InGaZnO4 (amorphous, low density, 5.24 g/cm³), O atom (bonded to 1 In and 3 Zn; 3.54 Å from the defect) at an O vacancy holding one H (charge +1; as H on metal; the missing O was bonded to 2 In and 2 Zn; nearest metals In at 2.2 Å, Zn at 2.3 Å, Zn at 3.2 Å, In at 3.3 Å and Ga at 3.5 Å) / r²SCAN (remark: such values missed their lab check; a learned potential made the glass; includes a lasting rearrangement of the glass; the sign means little, as η is near 1) / quadrupole coupling C_Q of ¹⁷O 1.94 MHz / field-gradient asymmetry η 0.99